First-principles data

r2SCAN meta-GGA gives MnAgZn3 (Cmcm, No. 63) an average Mn Bader charge of 0.51 e, an average Ag Bader charge of -0.18 e and an average Zn Bader charge of -0.11 e.

r2SCAN meta-GGA predicts that Ti2Ni2SnSb (R3m, No. 160) has a reflectance (λ = 450 nm) of 53 %, a reflectance (λ = 550 nm) of 51 %, a reflectance (λ = 633 nm) of 50 % and a reflectance (λ = 650 nm) of 49 %.

r2SCAN meta-GGA predicts that CoPd2S2 (Ibam, No. 72) has an absolute value of eQV_zz/h at the sulfur nucleus of 5.64 MHz and a highest ν_NQR(S) of 2.83 MHz.

r²SCAN+rVV10 shifted to the HSE06 gap gives C31H32BrN3O3 (P1, No. 1) a RI at 589 nm (44° from the c axis) of 1.65, a 589 nm refractive index along an indicatrix axis inclined at 11° to b of 1.81 and a refractive index at 589 nm for light polarized at 30° to a of 1.97.

r²SCAN+rVV10 predicts that Pd2AuF6 (C2/m, No. 12) has a modulus of rigidity of 10.5 GPa, an E of 28.4 GPa, a lateral contraction ratio ν of 0.35, a D_calc of 6.32 g/cm^3, a modulus of hydrostatic compression of 29.5 GPa and an A^U of 4.3.

r²SCAN+U predicts that Bi12MnO20 (C2, No. 5) has an absolute difference between majority- and minority-spin VBM energies of 0.91 eV and an energy separation between the spin-up and spin-down conduction band minima of 0.62 eV.

r²SCAN+U shifted to the HSE06 gap predicts that Na2NiAlO4 (P2/m, No. 10) has a refractive index n for 589 nm light polarised almost normal to the a–b plane of 1.95, a b-axis refractive index at 589 nm of 2.71 and a refractive index at 589 nm for light polarized at 4° to a of 3.78.

r2SCAN meta-GGA predicts that Ce2Rh2Ga (C2/c, No. 15) has a stiffness coefficient c11 of 120 GPa, a stiffness coefficient c12 of 72.0 GPa, a stiffness coefficient c13 of 63.0 GPa, a stiffness coefficient c22 of 105 GPa, a stiffness coefficient c23 of 78.2 GPa and a stiffness coefficient c33 of 128 GPa.